crystal  theory  nearest surface Ru distance from adsorbate O [angstrom]  nearest surface Ru distance from adsorbate C [angstrom]  nearest surface Ru distance from adsorbate H [angstrom]  O–C bond distance in the adsorbate [angstrom]  maximum C-C bond length within the adsorbate [angstrom]  length of the longest C-H bond within the adsorbed species [angstrom]
adsorbed cyclo-CH(O)CH2CH2CHCHCH2CH2CH on the (0001) surface of ruthenium  rev-vdW-DF2  1.97  2.18  1.80  1.41  1.54  1.20